Computed values

Crystal	Symmetry	Case	Theory	Remark	Result
IrTe2	P-3m1	r2SCAN structure	HSE06	without dispersion, so weakly bound layers or chains may lie too far apart	ρλ along the a axis at constant λ 12.0 ×10⁻¹⁶ Ω m²; resistivity–mean free path product for transport along c, constant-λ approximation 25.1 ×10⁻¹⁶ Ω m²; ρ0λ from the directionally averaged conductivity in the constant-mean-free-path approximation 14.6 ×10⁻¹⁶ Ω m²
ScAuGe	P6₃mc, hexagonal	relaxed using the r2SCAN functional	r²SCAN + spin-orbit coupling	its Fermi surface is small, so slight doping could change this greatly	ρλ along the a axis at constant λ 153 ×10⁻¹⁶ Ω m²; resistivity–mean free path product for transport along c, constant-λ approximation 165 ×10⁻¹⁶ Ω m²; ρ0λ from the directionally averaged conductivity in the constant-mean-free-path approximation 157 ×10⁻¹⁶ Ω m²
LaMgRh	Pnma, orthorhombic	r²SCAN meta-GGA geometry, axes labelled c, a, b from longest to shortest	r²SCAN + spin-orbit coupling	-	ρλ along the a axis at constant λ 30.8 ×10⁻¹⁶ Ω m²; ρλ along the b axis at constant λ 19.3 ×10⁻¹⁶ Ω m²; resistivity–mean free path product for transport along c, constant-λ approximation 46.4 ×10⁻¹⁶ Ω m²; ρ0λ from the directionally averaged conductivity in the constant-mean-free-path approximation 28.3 ×10⁻¹⁶ Ω m²
W₃CoB₃	Cmcm, orthorhombic	r2SCAN-optimized geometry with lattice parameters a < b < c	PBEsol	-	ρλ along the a axis at constant λ 17.1 ×10⁻¹⁶ Ω m²; ρλ along the b axis at constant λ 24.3 ×10⁻¹⁶ Ω m²; resistivity–mean free path product for transport along c, constant-λ approximation 13.0 ×10⁻¹⁶ Ω m²; ρ0λ from the directionally averaged conductivity in the constant-mean-free-path approximation 17.0 ×10⁻¹⁶ Ω m²
GeP₃	R-3m, rhombohedral	relaxed using the r2SCAN functional	PBEsol	-	ρλ along the a axis at constant λ 24.7 ×10⁻¹⁶ Ω m²; resistivity–mean free path product for transport along c, constant-λ approximation 16.6 ×10⁻¹⁶ Ω m²; ρ0λ from the directionally averaged conductivity in the constant-mean-free-path approximation 21.2 ×10⁻¹⁶ Ω m²
BaPd₂P₂	P4/mmm, tetragonal	relaxed using the r2SCAN functional	r2SCAN	-	ρλ along the a axis at constant λ 18.4 ×10⁻¹⁶ Ω m²; resistivity–mean free path product for transport along c, constant-λ approximation 37.5 ×10⁻¹⁶ Ω m²; ρ0λ from the directionally averaged conductivity in the constant-mean-free-path approximation 22.2 ×10⁻¹⁶ Ω m²
FeSi-type RhGe	-	relaxed using the r2SCAN functional	r2SCAN	-	ρλ at constant λ 60.9 ×10⁻¹⁶ Ω m²
Rh₃Pb₂Se₂	R-3m, rhombohedral	relaxed using the r2SCAN functional	LAK	-	ρλ along the a axis at constant λ 26.2 ×10⁻¹⁶ Ω m²; resistivity–mean free path product for transport along c, constant-λ approximation 34.0 ×10⁻¹⁶ Ω m²; ρ0λ from the directionally averaged conductivity in the constant-mean-free-path approximation 28.3 ×10⁻¹⁶ Ω m²